First-principles data

Ba3O(CO4) [I4/mcm] | r²SCAN | volumetric mass density 6.03 g/cm3 | energy relative to competing phases 57 meV per atom | atomisation energy per atom 5.63 eV atom⁻¹